Ta2VMo3 in R-3m by PET-OMAD-S (machine-learned potential) => vt (polycrystal) 2.290 km/s, Debye characteristic temperature from elastic data 304.5 K
triclinic Zn₃CoTe₄O₁₂ in P1̄, No. 2 by MACE-MPA-0 (machine-learned potential) => vt (polycrystal) 2.384 km/s, Debye characteristic temperature from elastic data 341.7 K
triclinic Mg₂Pb₆Te₅SSe₂ in P1, No. 1 by MACE-MPA-0 (machine-learned potential) => vt (polycrystal) 1.499 km/s, Debye characteristic temperature from elastic data 156.7 K
Mg2Cd2Te3Se in C2 by DFT-HSE06 => vt (polycrystal) 1.774 km/s, Debye characteristic temperature from elastic data 185.5 K
triclinic LuSc₅IrO₁₂ in P1, No. 1 by DFT-HSE06 => vt (polycrystal) 3.686 km/s, Debye characteristic temperature from elastic data 542.4 K
orthorhombic ZrMnZn₂Cu₂ in Imm2, No. 44 by DFT (LDA) => vt (polycrystal) 2.947 km/s, Debye characteristic temperature from elastic data 412.6 K
cubic KRbU₂O₆ in Fm3̄m, No. 225 by SevenNet-l3i5 (machine-learned potential) => vt (polycrystal) 3.027 km/s, Debye characteristic temperature from elastic data 394.8 K
triclinic AgPd₅Al in P1, No. 1 by EAM (force field) => vt (polycrystal) 1.988 km/s, Debye characteristic temperature from elastic data 269.4 K
Y4Au4SiGe3 in Cm by PET-OMAD-S (machine-learned potential) => vt (polycrystal) 2.239 km/s, Debye characteristic temperature from elastic data 273.5 K
cubic Ti₆AlSnC₂ in Fm3̄m, No. 225 by DFT-r2SCAN => vt (polycrystal) 3.856 km/s, Debye characteristic temperature from elastic data 522.0 K
monoclinic Sc₅Sb₃PSe in Cm, No. 8 by PET-OMat-S (machine-learned potential) => vt (polycrystal) 2.852 km/s, Debye characteristic temperature from elastic data 330.9 K
orthorhombic Mg₂LaPt in Cmcm, No. 63 by DFT-PBEsol => vt (polycrystal) 2.123 km/s, Debye characteristic temperature from elastic data 248.7 K
monoclinic Ti₃Ni₂AgAl₁₅ in Cm, No. 8 by EAM (force field) (remark: doubtful: it relaxed to a cell whose proportions differ from the given one's by over 8%) => vt (polycrystal) 2.731 km/s, Debye characteristic temperature from elastic data 358.9 K
triclinic Co₂Ni₅Pt₃Cu₆ in P1, No. 1 by MACE-MPA-0 (machine-learned potential) => vt (polycrystal) 2.492 km/s, Debye characteristic temperature from elastic data 359.2 K
orthorhombic TlGaO₂ in Ima2, No. 46 by DFT-PBEsol => vt (polycrystal) 1.743 km/s, Debye characteristic temperature from elastic data 233.9 K
monoclinic Al₄TeS₃Se₂ in Cm, No. 8 by DFT-r2SCAN => vt (polycrystal) 2.514 km/s, Debye characteristic temperature from elastic data 277.4 K
Y4AlS6 in C2 by PET-MAD-S 1.6 (machine-learned potential) => vt (polycrystal) 3.323 km/s, Debye characteristic temperature from elastic data 388.5 K
FeCo2Pt5Ni2 in P4/mmm by DFT-PBEsol => vt (polycrystal) 2.670 km/s, Debye characteristic temperature from elastic data 377.6 K
orthorhombic Ti₆Mo₂AlCo₃ in Cmmm, No. 65 by EAM (force field) => vt (polycrystal) 2.488 km/s, Debye characteristic temperature from elastic data 333.4 K
orthorhombic W₄Re₃MoSn₄ in Amm2, No. 38 by SevenNet-l3i5 (machine-learned potential) => vt (polycrystal) 1.660 km/s, Debye characteristic temperature from elastic data 208.7 K
TaWCo3 in Cc by EAM (force field) (remark: doubtful: it relaxed to a cell whose proportions differ from the given one's by over 8%) => vt (polycrystal) 2.411 km/s, Debye characteristic temperature from elastic data 341.5 K
monoclinic Cs₂RbKCd₄Sb₄ in C2/m, No. 12 by PET-MAD-S 1.6 (machine-learned potential) => vt (polycrystal) 1.856 km/s, Debye characteristic temperature from elastic data 181.1 K
orthorhombic Ba₆Au₃Sb₂As in Immm, No. 71 by PET-OMat-S (machine-learned potential) => vt (polycrystal) 1.466 km/s, Debye characteristic temperature from elastic data 149.1 K
K2Sn4Se5S3 in P1 by PET-MAD-S 1.6 (machine-learned potential) => vt (polycrystal) 1.475 km/s, Debye characteristic temperature from elastic data 154.3 K
Hf4AgAu3Cu16 in P-43m by MACE-MPA-0 (machine-learned potential) => vt (polycrystal) 2.304 km/s, Debye characteristic temperature from elastic data 318.3 K
monoclinic Sc₄Ni₆Sn₃Ge in Pm, No. 6 by MACE-MPA-0 (machine-learned potential) => vt (polycrystal) 2.727 km/s, Debye characteristic temperature from elastic data 356.1 K
rhombohedral Fe₄CoGa₂ in R3̄m, No. 166 by DFT-PBEsol => vt (polycrystal) 3.096 km/s, Debye characteristic temperature from elastic data 456.5 K
monoclinic NbMo₃As₆ in Cm, No. 8 by PET-OMAD-S (machine-learned potential) => vt (polycrystal) 3.020 km/s, Debye characteristic temperature from elastic data 386.0 K
Pt4Zn3Au in Fmm2 by PET-OMAD-S (machine-learned potential) => vt (polycrystal) 1.595 km/s, Debye characteristic temperature from elastic data 219.4 K
monoclinic Ba₃SrAu₄Sn₂ in C2, No. 5 by PET-MAD-S 1.6 (machine-learned potential) => vt (polycrystal) 1.399 km/s, Debye characteristic temperature from elastic data 150.9 K
orthorhombic IrRhSn in Pnma, No. 62 by DFT-PBEsol => vt (polycrystal) 2.297 km/s, Debye characteristic temperature from elastic data 307.3 K
tetragonal Rb₂K₂Mg₄Bi₃Sb in I4mm, No. 107 by DFT-PBEsol => vt (polycrystal) 1.706 km/s, Debye characteristic temperature from elastic data 174.4 K